Simulation summary

HSE06 on r2SCAN geometries predicts that 90° Shockley partial dislocation with an Zn interstitial in cubic Si (silicon) in Fd-3m, No. 227 (Burgers vector 1/6⟨112⟩, line along ⟨110⟩, glide plane (111), core structure: glide set, with the single-period reconstruction, one defect per 15.4 Å of line) (remark: the same calculation in r2SCAN missed its lab check; the clean core has a lower form, which was corrected for) has a dislocation binding energy for a Fermi level 0.1 eV above the valence band maximum, positive if attractive of 0.60 eV and a dislocation binding energy for a Fermi level 0.98 eV above the valence band maximum, positive if attractive of 1.04 eV.